Simulation summary

Compound, Symmetry, Functional, Bulk modulus K [GPa]
CGeHf6Si2Ta2, C2, DFT (PBEsol), 172
BrCl3Cs2Mg, Immm, MACE-MPA-0+D3(BJ) (machine-learned potential), 21
Ba2Cu4Zn5, C2/m, PET-OMat-S (machine-learned potential), 44
Sc5HfN6, C2/m, PET-OMat-S (machine-learned potential), 207